- monoclinic Ni2IrTe6 in #12: r2SCAN+rVV10 ρλ product along the least favorable axis 38.5 ×10⁻¹⁶ Ω m²